DFT results

With DFT-r2SCAN, we obtain for GaAl2BSb4 (R3m) a minimum optical phonon frequency ω$_{min}$ at the Γ point (imaginary modes negative) of 42.96 cm^-1.